First-principles data

compound & case & method & remark & result \\
\hline
the aqueous cleavage of the Hf-N bond of HfF3-NH2 (a cluster model of the oxidised surface of a nitride of Hf) by acid hydrolysis with H3O⁺ & 3 further explicit waters, etchant at 1 mol/L, hydrolysis & ωB97M-V/C-PCM//B3LYP-D4 & this method missed its lab check; the metal has fewer neighbors than in many solids, so may react far more easily than its film; the metal may hold too few waters; ωB97M-V's barriers on metals are below measured ones & Gibbs free energy barrier at 25 °C (largest rise from the reactants or any preceding minimum) 37.6 kJ/mol; log₁₀(k_TST/s⁻¹) per bond (25 °C, [etchant] = 1 M) 6.2 \\
reaction of the HF2⁻ anion with SiH2(GeH3)–GeH3 (model compound for SiGe) that cleaves the Si–Ge linkage in water & 4 further explicit waters, etchant at 1 mol/L, an alternative to the lowest path found, associative path & PBE0-D3(BJ)/SMD//B3LYP-D4 & this method missed its lab check; rough, as a constrained structure stands in for a saddle; ωB97M-V's barriers for Ge and SiGe are far above those from measured etch rates & Gibbs free energy barrier at 25 °C (largest rise from the reactants or any preceding minimum) 95.6 kJ/mol \\
aqueous cleavage of the Si-O bond of Si((CH2)3NH2)(OH)2-OSiH3 (a cluster model of a low-k film or a silane's monolayer) by water (helped by H3PO4) & 3 further explicit waters, etchant at 1 mol/L, associative path & LC-ωPBE-D3(BJ)/SMD//B3LYP-D4 & this method missed its lab check & Gibbs free energy barrier at 25 °C (largest rise from the reactants or any preceding minimum) 64.5 kJ/mol; log₁₀(k_TST/s⁻¹) per bond (25 °C, [etchant] = 1 M) 1.5 \\
breaking of the Si–C bond in Si(OH)3-CH2SiH3 (model cluster for SiC or SiCO) by aqueous HF & 6 further explicit waters, etchant at 1 mol/L, dissociative path & LC-ωPBE-D3(BJ)/SMD//B3LYP-D4 & this method missed its lab check & Gibbs free energy barrier at 25 °C (largest rise from the reactants or any preceding minimum) 165.5 kJ/mol; log₁₀(k_TST/s⁻¹) per bond (25 °C, [etchant] = 1 M) -16.2 \\
the aqueous cleavage of the Si-C bond of SiF3-CF3 (a cluster model of a low-k film, as made or after a plasma) by F⁻ & 3 further explicit waters, etchant at 1 mol/L, associative path & ωB97M-V/C-PCM//B3LYP-D4 & this method missed its lab check & Gibbs free energy barrier at 25 °C (largest rise from the reactants or any preceding minimum) 114.3 kJ/mol; log₁₀(k_TST/s⁻¹) per bond (25 °C, [etchant] = 1 M) -7.2 \\
the aqueous cleavage of the Ge-O bond of GeH2(SiH3)-OH (a cluster model of SiGe) by water & 3 further explicit waters, in pure water, associative path & ωB97M-V/C-PCM//B3LYP-D4 & this method missed its lab check & Gibbs free energy barrier at 25 °C (largest rise from the reactants or any preceding minimum) 107.6 kJ/mol; per-bond log10 TST rate (rate in s⁻¹) in water alone at T = 25 °C -6.1 \\
the aqueous cleavage of the Si-Cl bond of Si(SiH3)3-Cl (a cluster model of silicon after a halogen's etch) by OH⁻ & 4 further explicit waters, etchant at 1 mol/L, associative path & r²SCAN-D4/SMD//B3LYP-D4 & this method missed its lab check; rough, as its top isn't a saddle & Gibbs free energy barrier at 25 °C (largest rise from the reactants or any preceding minimum) 31.1 kJ/mol; log₁₀(k_TST/s⁻¹) per bond (25 °C, [etchant] = 1 M) 7.4 \\
aqueous cleavage of the Si-O bond of Si(OH)2-O in the ring Si(OH)2O(SiH2O) (a cluster model of strained SiO2) by two HF & 3 further explicit waters, etchant at 1 mol/L, its parts already together, associative path & LC-ωPBE-D3(BJ)/SMD//B3LYP-D4 & this method missed its lab check & Gibbs free energy barrier at 25 °C (largest rise from the reactants or any preceding minimum) 35.7 kJ/mol; log10 of the pseudo-first-order Eyring rate constant per bond in s⁻¹ at 25 °C and 1 mol/L preassociated etchant 6.5 \\
Ge–H bond scission by NH2O⁻(aq) in the Ge(GeH3)3-H cluster model of germanium & 3 further explicit waters, etchant at 1 mol/L, an alternative to the lowest path found, associative path & r²SCAN-D4/SMD//B3LYP-D4 & this method missed its lab check; the vibrations don't confirm a saddle; ωB97M-V's barriers for Ge and SiGe are far above those from measured etch rates & Gibbs free energy barrier at 25 °C (largest rise from the reactants or any preceding minimum) 112.3 kJ/mol \\
the aqueous oxidation of the Ge-Ge bond of Ge(OGeH3)(GeH3)2-GeH3 (a cluster model of germanium under its native oxide) by H2O2 & 3 further explicit waters, etchant at 1 mol/L, an alternative to the lowest path found, multistep oxidation & ωB97M-V/SMD//B3LYP-D4 & this method missed its lab check; ωB97M-V's barriers for Ge and SiGe are far above those from measured etch rates & Gibbs free energy barrier at 25 °C (largest rise from the reactants or any preceding minimum) 150.4 kJ/mol \\
aqueous cleavage of the Si-Si bond of SiH-Si at a corner of a ten-atom cage cut from silicon and capped with H, as on a (111) face (a cluster model of silicon) by water (helped by H3PO4) & 3 further explicit waters, etchant at 1 mol/L, an alternative to the lowest path found, associative path & ωB97M-V/C-PCM//B3LYP-D4 & this method missed its lab check & Gibbs free energy barrier at 25 °C (largest rise from the reactants or any preceding minimum) 181.4 kJ/mol \\
B-O bond cleavage in BF2-OSi(OH)3 (a borosilicate glass cluster model) by H3PO4 with H3O⁺ in aqueous solution & 3 further explicit waters, etchant at 1 mol/L, its parts already together, associative path & LC-ωPBE-D3(BJ)/SMD//B3LYP-D4 & this method missed its lab check & Gibbs free energy barrier at 25 °C (largest rise from the reactants or any preceding minimum) 56.2 kJ/mol; log10 of the pseudo-first-order Eyring rate constant per bond in s⁻¹ at 25 °C and 1 mol/L preassociated etchant 2.9 \\